Calculated properties

PBE0-D3(BJ)//ωB97X-D3(BJ) run on gaseous Nb(OH)2⁻, triplet, anion of: dihydroxoniobium (remark: the singlet is spin-contaminated, so the true gap is probably about twice this) finished: electronic energy of the singlet relative to the triplet = 0.28 eV
B2GP-PLYP-D3(BJ)//ωB97X-D3(BJ) run on gaseous Ta(OMe)2⁻, triplet, anion of: dimethoxotantalum (remark: the singlet is spin-contaminated, so the true gap is probably about twice this; a ground state's spin is unsure; spin-contaminated) finished: electronic energy of the singlet relative to the triplet = 0.18 eV
PBE0-D3(BJ)//ωB97X-D3(BJ) run on gaseous Si(NC4H8)⁻, triplet, anion of: (pyrrolidino)silicon (remark: the singlet is spin-contaminated, so the true gap may differ much; a ground state's spin is unsure) finished: electronic energy of the singlet relative to the triplet = 0.12 eV
r²SCAN-D4//ωB97X-D3(BJ) run on gaseous WF2(NH2)⁺, triplet, cation of: amidodifluorotungsten (remark: the singlet is spin-contaminated, so the true gap may differ much; a ground state's spin is unsure) finished: electronic energy of the singlet relative to the triplet = 0.03 eV
r²SCAN-D4//ωB97X-D3(BJ) run on gaseous Si2, name: disilicon (remark: the singlet is spin-contaminated, so the true gap is probably about twice this) finished: electronic energy of the singlet relative to the triplet = 0.10 eV
PBE0-D3(BJ)//ωB97X-D3(BJ) run on gaseous RuH2Cl2, name: dichlorodihydridoruthenium (remark: the singlet is spin-contaminated, so the true gap is probably about twice this) finished: electronic energy of the singlet relative to the triplet = 0.33 eV
ωB97M-V//ωB97X-D3(BJ) run on gaseous HfMe⁻, triplet, anion of: methylhafnium (remark: the singlet is spin-contaminated, so the true gap is probably about twice this; more diffuse functions might bind the anion more; the ion is at best metastable) finished: electronic energy of the singlet relative to the triplet = 0.20 eV
r²SCAN-D4//ωB97X-D3(BJ) run on gaseous NbCl4⁻, triplet, anion of: niobium tetrachloride (remark: the singlet is spin-contaminated, so the true gap is probably about twice this) finished: electronic energy of the singlet relative to the triplet = 0.44 eV
B2GP-PLYP-D3(BJ)//ωB97X-D3(BJ) run on gaseous VOCl2⁻, triplet, anion of: dichlorooxovanadium (remark: the singlet is spin-contaminated, so the true gap is probably about twice this) finished: electronic energy of the singlet relative to the triplet = 0.35 eV
ωB97M-V//ωB97X-D3(BJ) run on gaseous TaCl(NMe2)⁺, triplet, cation of: chloro(dimethylamido)tantalum (remark: the singlet is spin-contaminated, so the true gap may differ much; a ground state's spin is unsure) finished: electronic energy of the singlet relative to the triplet = -0.01 eV
PBE0-D3(BJ)//ωB97X-D3(BJ) run on gaseous NiCpF, name: (cyclopentadienyl)fluoronickel (remark: the singlet is spin-contaminated, so the true gap is probably about twice this) finished: electronic energy of the singlet relative to the triplet = 0.49 eV
B2GP-PLYP-D3(BJ)//ωB97X-D3(BJ) run on gaseous Re(OH)2⁺, triplet, cation of: dihydroxorhenium (remark: the singlet is spin-contaminated, so the true gap is probably about twice this; a ground state's spin is unsure) finished: electronic energy of the singlet relative to the triplet = 0.23 eV
PBE0-D3(BJ)//ωB97X-D3(BJ) run on gaseous Ir(NH3)⁺, triplet, cation of: ammineiridium (remark: the singlet is spin-contaminated, so the true gap is probably about twice this) finished: electronic energy of the singlet relative to the triplet = 0.24 eV
ωB97M-V//ωB97X-D3(BJ) run on gaseous MoCl3(PMe3)2⁻, triplet, anion of: trichlorobis(trimethylphosphine)molybdenum (remark: the singlet is spin-contaminated, so the true gap is probably about twice this) finished: electronic energy of the singlet relative to the triplet = 0.31 eV
r²SCAN-D4//ωB97X-D3(BJ) run on gaseous CBr⁻, triplet, anion of: bromomethylidyne radical (remark: the singlet is spin-contaminated, so the true gap is probably about twice this) finished: electronic energy of the singlet relative to the triplet = 0.34 eV
r²SCAN-D4//ωB97X-D3(BJ) run on gaseous NiCl2(SMe2), name: dichloro(dimethyl sulfide)nickel (remark: the singlet is spin-contaminated, so the true gap may differ much) finished: electronic energy of the singlet relative to the triplet = 0.35 eV
B2GP-PLYP-D3(BJ)//ωB97X-D3(BJ) run on gaseous MnO2⁺, triplet, cation of: manganese dioxide (remark: the singlet is spin-contaminated, so the true gap is probably about twice this; a ground state's spin is unsure; spin-contaminated; an electronic state is unsure) finished: electronic energy of the singlet relative to the triplet = -2.97 eV
PBE0-D3(BJ)//ωB97X-D3(BJ) run on gaseous MoCl3(NH2), name: amidotrichloromolybdenum (remark: the singlet is spin-contaminated, so the true gap is probably about twice this) finished: electronic energy of the singlet relative to the triplet = 0.29 eV
B2GP-PLYP-D3(BJ)//ωB97X-D3(BJ) run on gaseous NbF2⁺, triplet, cation of: niobium difluoride (remark: the singlet is spin-contaminated, so the true gap is probably about twice this) finished: electronic energy of the singlet relative to the triplet = 0.25 eV
r²SCAN-D4//ωB97X-D3(BJ) run on gaseous TiF2(NMe2)⁻, triplet, anion of: (dimethylamido)difluorotitanium (remark: a ground state's spin is unsure) finished: electronic energy of the singlet relative to the triplet = 0.08 eV
r²SCAN-D4//ωB97X-D3(BJ) run on gaseous Zr(MeCp)⁻, triplet, anion of: (methylcyclopentadienyl)zirconium (remark: the singlet is spin-contaminated, so the true gap is probably about twice this) finished: electronic energy of the singlet relative to the triplet = 0.30 eV
r²SCAN-D4//ωB97X-D3(BJ) run on gaseous Te(SiMe3)⁺, triplet, cation of: (trimethylsilyl)tellurium (remark: the singlet is spin-contaminated, so the true gap is probably about twice this) finished: electronic energy of the singlet relative to the triplet = 0.32 eV
B2GP-PLYP-D3(BJ)//ωB97X-D3(BJ) run on gaseous RuEt⁻, triplet, anion of: ethylruthenium (remark: the singlet is spin-contaminated, so the true gap is probably about twice this) finished: electronic energy of the singlet relative to the triplet = 0.38 eV
ωB97M-V//ωB97X-D3(BJ) run on gaseous W(OMe)3⁻, triplet, anion of: trimethoxotungsten finished: electronic energy of the singlet relative to the triplet = 0.45 eV